DFT results

- LaSc5Rh4 (space group P4/mmm): PET-OMat-S (machine-learned potential) (remark: without LO-TO splitting) ω_max(Γ) 327 cm⁻¹
- C2 Sc1 Ta1 (space group No. 59): PET-MAD-S 1.6 (machine-learned potential) ΔEf -0.82 eV per atom
- Ni2SiO4 (dinickel orthosilicate) (space group No. 227), H_O, 12.5% H: PBEsol+SOC total spin moment ms of the cell 6.984 Bohr magnetons, maximum site-projected spin moment 1.572 Bohr magnetons, largest single-atom μ_orb (magnitude) 0.152 Bohr magnetons
- CuAl2-type dichromium boride, (100)-oriented surface, 10.2 Å film: DFT-PBEsol net spin moment 0.23 μB/atom
- Hg2 Mo2 O7 (space group No. 2), Cd_Hg (site 2 of 2), 1 in 8: DFT-HSE06 calculated maximum bandgap in the neighbourhood of the Fermi energy 2.960 eV, calculated highest occupied to lowest unoccupied eigenvalue gap 2.960 eV
- Cl1 Sb1 Te1 (space group No. 156): TASK CBM effective mass 0.22 mₑ
- H4 K2 Mg1 (space group No. 139), (001)-oriented surface, 20.1 Å film: HSEsol calculated band gap Eg 3.50 eV
- Al1 Fe2 Ge1 (space group No. 221), Pb_Ge (site 1 of 2), 1 in 8: r2SCAN+rVV10 (remark: doubtful: the cells may be in different spin or electronic states, so their differences needn't come from the stated change) substitution energy E_sub 5.08 eV
- Ga4 Ir4 Sr3 (space group No. 121), Sn_Ga, 1 in 12: DFT-PBEsol substitution energy E_sub 0.16 eV
- Zn2MnPN4 (space group Fmm2), In substituting for Zn, 1 in 8: DFT-r2SCAN (remark: doubtful) total spin moment ms of the cell 0.001 Bohr magnetons, maximum site-projected spin moment 3.679 Bohr magnetons
- zircon-type hafnium(IV) silicate, Re_Si, 25% Re: DFT-PBEsol calculated highest occupied to lowest unoccupied eigenvalue gap 0.286 eV
- tetradymite-type Sb2SeTe2 (space group No. 166), Ca_Sb, 1 in 14: rVV10 (remark: doubtful) substitution energy E_sub -2.74 eV